formula, space group, system, method, remark, result, measured
yttrium scandium aluminum oxide YScAl2O6, "Imm2, orthorhombic", -, optB86b-vdW, doubtful: it includes the strain energy of another functional's geometry, ΔH_f -3.52 eV/atom, -
MnP-type PdSi, "Pnma, orthorhombic", "(001) slab, t_film = 6.0 Å", LDA, -, work function φ 4.78 eV, -
indium gallium aluminum phosphide InGaAlP3, "P3m1, trigonal", -, HSE06@PBE, -, calculated max. energy gap near E_F 1.784 eV; calculated HOMO-LUMO gap 1.784 eV, -
HfSTe, P3m1, "As substituting for S, 1 in 9", r²SCAN+D3(BJ), -, electronic density of states near the Fermi level (within about 0.4 eV) 0.121 states/eV per atom, -
1T-TaS2, "P-3m1, trigonal", -, PBE, -, electronic density of states near the Fermi level (within about 0.4 eV) 0.456 states/eV per atom, -
rock-salt ScN, -, "(001) slab, t_film = 15.8 Å", PBE, -, electronic density of states near the Fermi level (within about 0.2 eV) 0.015 states/eV per atom, -
HfSSe, "P-6m2, hexagonal", "neutral Hf vacancy (next to 6 Se), supercell of 24 atoms", PBE+D3(BJ), -, "avg. 1NN radial relaxation around the defect (+ outward, − inward) -0.234 Å; largest displacement of a host atom 0.545 Å", -
α-TiCl3, -, -, PBE+D3(BJ), -, ΔH_f -1.72 eV/atom, "formation enthalpy -691 kJ/mol, or -1.79 eV/atom (α, BiI3 type)"
MgCdSSe, "P3m1, trigonal", "(11-20) slab, t_film = 16.7 Å", HSE06@PBE, -, electron affinity χ 3.87 eV, -
Cd2HgSeTe2, "Imm2, orthorhombic", "Sb atom occupying a Te lattice site (next to 2 Cd and 2 Hg), 1/10 substitution", PBEsol, -, calculated HOMO-LUMO gap 0.000 eV, -
RbTiPBr2, P-6m2, "(11-20) surface, 6.3 Å film", PBEsol, -, mean nearest-neighbour (NN) spacing 2.619 Å; slab thickness between the outermost nuclei 6.059 Å; minimum nearest-neighbour distance 2.243 Å, -
Si2GeSn, "P-4m2, tetragonal", "Bi atom occupying a Ge lattice site, (001)-oriented, in-plane biaxial strain of +2.4%, 1 of 8 sites doped", LDA, -, "cell parameter a 4.144 Å; c lattice constant 5.691 Å; ⟨d_NN⟩ (dopant site, 4-fold coordination) 2.704 Å; relative change in volume per atom 1.095 %", -